Li2Mg5Ni3O10 [P-1] was studied in DFT (r2SCAN), where its net moment equals 0.00 μB/atom.

Ir9Sn5B4 [P-62m] was studied in DFT (PBE), where its net moment equals 0.00 μB/atom.

cubic perovskite KCaCl3 was studied in G₀W₀@r2SCAN, where its least direct gap by G0W0 from r2SCAN equals 8.23 eV and its excess of the least direct gap over the band gap by G0W0 from r2SCAN equals 0.30 eV.

LiH5TeO6 [P1] (nonmagnetic calculation) was studied in r2SCAN+rVV10, where its energy of formation equals -1.23 eV/atom.